First-principles data

formula	space group	method	lowest optical phonon at the zone centre (negative if imaginary) [cm⁻¹]
monoclinic Sr$_{4}$BiBr$_{5}$	C2/m	PET-OMat-S (machine-learned potential)	30.53
tetragonal K$_{2}$NaSbO$_{4}$	I$\bar{4}$	MACE-MPA-0+D3(BJ) (machine-learned potential)	40.42
hexagonal Ru$_{2}$IrCo	P$\bar{6}$m2	PBEsol	61.81
orthorhombic Sr$_{2}$Cu	Pnma	PBEsol	22.78